Computed values

Compound; Case; Theory; Remark; Result
gas-phase reaction Ta(vinyl)Cl4 → TaHCl4 + C2H2; -; ωB97M-V//PBE0-D3(BJ); not checked against measurements; "reaction enthalpy at 298 K 169.7 kJ/mol; Gibbs energy of reaction at 298 K and 1 bar 129 kJ/mol; Gibbs energy of reaction at 500 K and 1 bar 100 kJ/mol; Gibbs energy of reaction at 700 K and 1 bar 71 kJ/mol"
gas-phase reaction GeMe3(OMe) → GeHMe3 + HCHO; -; ωB97M(2)//PBE0-D3(BJ); not checked against measurements; reaction enthalpy at 298 K 127.5 kJ/mol
gas-phase reaction BH2OCH(CH2N(CH3)2)(CH3) → CH3N(CH3)CH2CHCH2 + BH2OH; -; ωB97M(2)//PBE0-D3(BJ); not checked against measurements; reaction enthalpy at 298 K 117.5 kJ/mol
gas-phase reaction Ru(C2H5)Cp(CO) + SiH(OSiH3)3 → RuH(Si(OSiH3)3)(C2H5)Cp(CO); "second reactant: a molecular model of a hydride; surface modeled: silica"; PBE0-D3(BJ)//ωB97X-D3(BJ); "not checked against measurements; the bond is only partly broken in the product"; reaction enthalpy at 298 K -117.1 kJ/mol